DFT results

Within HSE06+D3, BiSSbSeTe (space group Pm, No. 6) is found to have a volume per atom of 29 Å³/atom. Within rVV10, HfTa2Se6 (space group C2/m) is found to have a formation energy of -0.9 eV atom⁻¹. The (110) surface of HfRhCuZn (space group F-43m) (4.4 Å film) was studied in r2SCAN+SOC (remark: doubtful: it includes the strain energy of another functional's geometry), where its specific surface energy equals 1.7 J/m2. Within r2SCAN, the (100) surface of BiVO4 (space group C2) (6.3 Å film) is found to have a mean nearest-neighbor separation of 1.763 Å, an extent of the slab's atomic coordinates along the surface normal of 5.756 Å and a minimum interatomic distance of 1.603 Å.